{"compound": "α-cristobalite SiO2(101) with 4.9 single silanols per nm²", "system": "reaction O-GeCl3* + H2O → O-GeCl2(OH)* + HCl (co-reactant's ligand exchange; following O-H* + GeCl4 → O-GeCl3* + HCl; the grafted Ge is bonded to one O of the surface), 1.63 nm² cell", "method": "RPBE//r2SCAN+rVV10", "remark": "not checked against measurements", "adsorption energy before reaction (negative if bound) [eV]": -0.39, "reaction energy (from the separated reactants to the separated products) [eV]": 0.11, "reaction energy (from the separated reactants to the adsorbed products, before desorption) [eV]": 0.01, "desorption energy of the gaseous product [eV]": 0.10}